Computed values

Calculations on H-decorated O vacancy near the interface of amorphous HfO$_2$ on amorphous SiO$_2$ (2.0 Å into the amorphous HfO2 from interface 1) with DFT (r2SCAN) (remark: one site in one model; includes a wider rearrangement of the stack; not checked against measurements) yield a binding energy (positive if bound) relative to interstitial H 3.8 Å into the amorphous HfO2 (Fermi level at the CBM of amorphous HfO2) of -0.32 eV.